First-principles data

| crystal | case | functional | remark | Ru 3d5/2 relative binding energy (substrate line set to zero) [eV] | Ru 3d5/2 CLS in the initial-state approximation, relative to the substrate peak [eV] | core-hole screening contribution to the Ru 3d5/2 BE shift relative to the substrate signal [eV] |
|---|---|---|---|---|---|---|
| bare, unpassivated (110) RuAl | surface Ru atom (bonded to 6 Al and 4 Ru, and to 2 Cl of the adsorbate; 0.2 Å above the adsorbate-free surface's top heavy atom) beside reacted SnCl4 (split into Cl2Sn (on Ru) and 2 × Cl (on Al and Ru)), adsorbate coverage of 1.00 per nm² | r2SCAN ΔSCF on r2SCAN+rVV10 geometries | its lab check passed, but had no case like this; other products may be lower | 0.21 | 0.38 | -0.17 |